r²SCAN+rVV10+SOC predicts that C₁₀H₂₂MnN₄O₁₆P₄ (space group P1̄, no. 2) (at a pressure of 5 GPa) has a calculated band gap of 2.67 eV.